Computed values

- hexagonal W2OsN in P63/mmc, #194: r²SCAN cell volume per atom 12.5 Å³ per atom
- tetragonal NaBa4Be2Zr2B6O18ICl2 in P42nm, #102: DD-r2SCANH with spin-orbit coupling lowest direct band-to-band transition energy minus band gap in DD-r2SCANH 0.00 eV
- GeO2 in Pbcn: HSE06 calculated bandgap 4.10 eV; vs experiment: GeO2 (amorphous): optical gap 5.63 eV
- cubic PtZnSn in F-43m, #216: r²SCAN intermediate principal plasma energy normalized to the largest 1, flat-surface solar absorptance 23 %, T_vis (daylight, 10 nm thick film) 57 %, plasmonic quality factor −ε1/ε2 at 633 nm 3.08, spectral reflectance at 633 nm 85 %, polarization-dependent reflectance difference (633 nm) 0 points
- monoclinic NbS2 in C2/m, #12: rev-vdW-DF2 cell volume per atom 19.1 Å³ per atom
- rhombohedral PbZnTe2 in R3m, #160: HSE06 calculated Eg (direct) 1.51 eV, mass density 6.58 g cm⁻³, decomposition energy ΔEd (compound minus competing phases) 78 meV atom⁻¹
- diaspore (AlO(OH)) in Pnma: r²SCAN formation energy -2.50 eV per atom; vs experiment: formation enthalpy -2004.1 kJ/mol for Al2O2(OH)2 (diaspore, 298 K)
- trigonal VBO4 in P3121, #152: r2SCAN+U cell volume per atom 11.8 Å³ per atom